Simulation summary

LaFe3O6 in Iba2, (111) surface
functional: DFT-r2SCAN
remark: perhaps lowered by a distortion
surface formation energy: 0.86 J/m2

alpha-AlH4Li(11-2) surface
functional: DFT-r2SCAN
surface formation energy: 0.20 J/m2

Br4LiTl(100) surface in I-4, #82
functional: r2SCAN+rVV10
surface formation energy: 0.19 J/m2

Co5RuY4(021) surface in C2, #5
functional: DFT-r2SCAN
surface formation energy: 1.42 J/m2

Fe3Ge4RhY2(103) surface in P-4m2, #115
functional: DFT-r2SCAN
surface formation energy: 1.18 J/m2

InSbSe(102) surface in Pm, #6
functional: r2SCAN+rVV10
remark: may be polar
surface formation energy: 0.33 J/m2

V3O4 in Fd-3m, (310) surface
functional: DFT-r2SCAN
surface formation energy: 1.64 J/m2

CdV2O6 in Pbcn, (311) surface
functional: DFT-r2SCAN
surface formation energy: 0.69 J/m2

Bi2UO6 in P-3m1, (01-12) surface
functional: DFT-r2SCAN
surface formation energy: 0.59 J/m2

AuO2Rh(0001) surface in R-3m, #166
functional: DFT-r2SCAN
remark: may be polar
surface formation energy: 1.07 J/m2

chalcopyrite GeSb2Zn(101) surface
functional: DFT-r2SCAN
surface formation energy: 0.62 J/m2

BaHfSe3(111) surface in Pnma, #62
functional: r2SCAN+rVV10
surface formation energy: 0.68 J/m2